Formula & Space group & Method & Result \\
\hline
Sc2Hf5N8 & I4/mmm & r2SCAN meta-GGA & energy width ΔE of the transparent range above the lowest plasmon resonance 0.65 eV; spectral bandwidth of optical hyperbolicity 0.17 eV; chroma C* 24; CIE 1976 lightness (L*) 41; CIELAB red–green component 5; b* (yellowness/blueness) -23 \\
hexagonal sodium barium oxide Na$_{2}$Ba$_{2}$O & P6$_{3}$/mmc & r2SCAN meta-GGA & energy width ΔE of the transparent range above the lowest plasmon resonance 0.48 eV; spectral bandwidth of optical hyperbolicity 0.00 eV; chroma C* 6; CIE 1976 lightness (L*) 78; CIELAB red–green component 2; b* (yellowness/blueness) 6 \\
tetragonal SrCuPH & P4/nmm & r2SCAN+rVV10 & energy width ΔE of the transparent range above the lowest plasmon resonance 0.27 eV; spectral bandwidth of optical hyperbolicity 0.53 eV; chroma C* 4; CIE 1976 lightness (L*) 53; CIELAB red–green component -4; b* (yellowness/blueness) 2 \\
Li5Ti8O16 & R-3m & r2SCAN meta-GGA & energy width ΔE of the transparent range above the lowest plasmon resonance 2.62 eV; spectral bandwidth of optical hyperbolicity 0.00 eV; chroma C* 23; CIE 1976 lightness (L*) 24; CIELAB red–green component -5; b* (yellowness/blueness) -22 \\
3R-TaS$_{2}$ & R3m & r2SCAN meta-GGA & energy width ΔE of the transparent range above the lowest plasmon resonance 0.78 eV; spectral bandwidth of optical hyperbolicity 0.71 eV; chroma C* 8; CIE 1976 lightness (L*) 55; CIELAB red–green component 3; b* (yellowness/blueness) -7 \\
Na3GaVO4 & P3m1 & r2SCAN meta-GGA & energy width ΔE of the transparent range above the lowest plasmon resonance 1.38 eV; chroma C* 15; CIE 1976 lightness (L*) 34; CIELAB red–green component 15; b* (yellowness/blueness) 0.0; lowest principal plasma energy 0.07 eV \\
hexagonal lanthanum neodymium telluride La$_{2}$NdTe$_{3}$ & P-62m & r2SCAN meta-GGA & energy width ΔE of the transparent range above the lowest plasmon resonance 0.42 eV; spectral bandwidth of optical hyperbolicity 0.00 eV; chroma C* 8; CIE 1976 lightness (L*) 55; CIELAB red–green component 0.00; b* (yellowness/blueness) -8 \\
tetragonal Ti$_{8}$O$_{5}$N$_{3}$F$_{8}$ & P4/mmm & r2SCAN meta-GGA & energy width ΔE of the transparent range above the lowest plasmon resonance 0.00 eV; spectral bandwidth of optical hyperbolicity 0.37 eV; chroma C* 16; CIE 1976 lightness (L*) 41; CIELAB red–green component 14; b* (yellowness/blueness) -7 \\